Calculated properties

With rigid-ion Morse (force field), we obtain for brookite (O₂Ti) (strained +6.75% in shear between [100] and [001]) a lowest optical-branch frequency at the BZ center (negative for an imaginary mode) of 146.1 cm-1. With HSE12s, we obtain for STe₂Zr (No. 11) a theoretical E_g of 0.00 eV. Calculations on As₃CuZr₂ (No. 115) with PET-OMat-S (machine-learned potential) yield a lowest optical-branch frequency at the BZ center (negative for an imaginary mode) of 55.61 cm-1. Calculations on Ag₂Ba₃CaIr₂N₂ (No. 69) with HSE06 yield a volume of 24.1 Å^3/atom. Calculations on AuRhTi₄ (No. 123) with PBEsol yield a theoretical E_g of 0.00 eV. With WC, we obtain for AgRh₂Ru₃ (No. 156) a DOS near E_F (about ±0.2 eV) of 1.094 states/eV per atom. Calculations on AlC₃NSn₃ (No. 6) with r2SCAN yield a theoretical minimum vertical band gap of 1.204 eV. With M05-2X, we obtain for Ag₂CaP₂Sr (No. 164) a theoretical minimum vertical band gap of 3.176 eV. Calculations on Ca2PdCuP2 (P-6m2) with r2SCAN yield an intrinsic resistivity at 300 K of 21.4 micro-ohm cm. Calculations on B₂CaIn₂O₇ (No. 155) (pressure: 2 GPa) with TPSS yield a volume of 15.9 Å^3/atom. Calculations on MoSeTe (No. 160) (under biaxial strain of +1.5% in the (0001) plane) with rev-vdW-DF2 yield a unit-cell parameter a of 3.477 angstrom, a c of 20.04 angstrom, a volumetric mass density of 7.184 g/cm³, a mean NN distance of 2.618 angstrom, a minimum distance from Mo to its nearest neighbors of 2.561 angstrom and a maximum first-shell Mo–neighbour separation r_max of 2.733 angstrom. Calculations on BaP (No. 187) (in the unit cell of CaP) with PBEsol yield a theoretical E_g of 0.00 eV.